Simulation summary

Formula & Case & Method & Remark & Distance from C to its nearest bonded H neighbour [Å] & Distance from C to its farthest bonded H neighbor [Å] & Internuclear distance of the carbon-silicon bond [Å] & Vertical offset Δz from the highest non-H atom of the pre-adsorption surface [Å] \\
\hline
uncovered (0001) face of ruthenium & C atom (in C3H9Si; bonded to 3 H and Si; one of 3 alike) of the adsorbed product of the step SiMe3(NMe2) → SiMe3* + NMe2*, coverage 0.99 × 10¹⁴ cm⁻² & r2SCAN+rVV10 & the product may have lower forms & 1.09 & 1.10 & 1.89 & 3.2 \\